{"compound": "orthorhombic VRu6Ir2", "space_group": "Cmcm, #63", "method": "DFT-r2SCAN", "bulk modulus B_0 [GPa]": 335}
{"compound": "trigonal Ni3Ru2Al6", "space_group": "P-3m1, #164", "method": "DFT-r2SCAN", "bulk modulus B_0 [GPa]": 172}
{"compound": "orthorhombic Sr2PtGe3", "space_group": "Pmm2, #25", "method": "DFT-r2SCAN", "enthalpy of formation [eV/atom]": -0.80}
{"compound": "orthorhombic Pt5Zn2Ge", "space_group": "Pbam, #55", "method": "DFT-r2SCAN", "enthalpy of formation [eV/atom]": -0.50}
{"compound": "tetragonal Mg5Rh4Hg2", "space_group": "I4/mmm, #139", "method": "DFT-r2SCAN", "crystal density [g cm⁻³]": 8.63, "energy above the lowest-energy combination of other phases [meV atom⁻¹]": 29, "cohesion energy [eV/atom]": 3.24, "density of states at the Fermi level [per eV per atom]": 0.34}
{"compound": "MgRe2N4", "space_group": "Pnnm", "method": "DFT-HSE06", "calculated minimum direct band gap [eV]": 2.66, "calculated band gap in the presence of spin-orbit coupling [eV]": 0.84}
{"compound": "CuPF6", "space_group": "R-3", "method": "r2SCAN+rVV10", "bulk modulus B_0 [GPa]": 34}
{"compound": "trigonal B3AsP2", "space_group": "P3m1, #156", "method": "DFT-r2SCAN", "volume [Å^3/atom]": 12.3}
{"compound": "hexagonal Ta4IrC3", "space_group": "P63/mmc, #194", "method": "DFT-r2SCAN", "crystal density [g cm⁻³]": 15.78, "cohesion energy [eV/atom]": 8.33, "density of states at the Fermi level [per eV per atom]": 0.388}
{"compound": "hexagonal Ni3GaSb", "space_group": "P-6m2, #187", "method": "DFT-r2SCAN", "enthalpy of formation [eV/atom]": -0.30}
{"compound": "Heusler Ru2ZrSn", "method": "DFT-r2SCAN", "bulk modulus B_0 [GPa]": 209}
{"compound": "Ca3Y2Ti3O12", "space_group": "Ia-3d", "method": "DFT-r2SCAN", "bulk modulus B_0 [GPa]": 110}
{"compound": "orthorhombic Ga6Te5Se", "space_group": "Cmc21, #36", "method": "DFT-HSE06", "calculated minimum direct band gap [eV]": 1.38, "calculated band gap in the presence of spin-orbit coupling [eV]": 1.12}
{"compound": "rhombohedral NiPtO3", "space_group": "R3c, #161", "method": "r2SCAN+U", "magnetization M [μ_B/atom]": 0.00}
{"compound": "orthorhombic PoO(TeO3)", "space_group": "Pnma, #62", "method": "r2SCAN+rVV10", "volume [Å^3/atom]": 15.8}
{"compound": "orthorhombic TiTaFe4Al2H", "space_group": "Pmmm, #47", "method": "DFT-r2SCAN", "elastic shear modulus [GPa]": 149, "Young's modulus of elasticity [GPa]": 365}